DFT results

MgLaYAg(110) surface (P4mm, tetragonal), 10.6 Å film
functional: PBEsol
work function φ: 3.44 eV

Sr2Sn2Bi, (110) film, about 9 Å thick (on the ordered crystal's own axes), with Ge for the outermost Sn
functional: HSE06
work function φ: 3.05 eV

Co4Pt3Pd2Ni (P4/mmm), (110) surface, 5.6 Å film
functional: PBEsol
work function φ: 5.15 eV

Mg3Tb (Fm-3m), (110) surface, 5.1 Å film
functional: PBEsol
work function φ: 3.42 eV

Ni3Sn2Sb(110) surface (Cmcm, orthorhombic), 17.7 Å film
functional: BEEF-vdW
work function φ: 4.73 eV

HfPt3Pd4(010) surface (Immm, orthorhombic), 9.9 Å film
functional: PBEsol
work function φ: 4.98 eV

PtPd(11-20) surface (P-6m2, hexagonal), 12.2 Å film
functional: PBEsol
work function φ: 5.19 eV

Au3InGaSb, (100) film, about 8 Å thick (on the ordered crystal's own axes), with Pb for the outermost In
functional: SG4
work function φ: 3.66 eV

Ca5Mg (P4/mmm), (110) surface, 8.4 Å film
functional: r2SCAN
work function φ: 2.85 eV

BaRhIrSn2(100) surface (I-4m2, tetragonal), 4.4 Å film
functional: r2SCAN
work function φ: 3.76 eV

MgSc2Ir(110) surface (Fm-3m, cubic), 4.7 Å film
functional: r2SCAN
work function φ: 3.65 eV

Pt3Ag2, (0001) film, about 12 Å thick, with Ni for the outermost Pt
functional: rev-vdW-DF2
work function φ: 5.21 eV